Simulation summary

When Cr5V3 [P4/mmm] is calculated with SevenNet-0 (machine-learned potential), the lowest zone-centre optic mode frequency (negative when imaginary) is -39.73 cm^-1.
We ran PET-MAD-S 1.6 (machine-learned potential) on Sr3MoS6 [C2/m] and found that its lowest zone-centre optic mode frequency (negative when imaginary) is -76.02 cm^-1.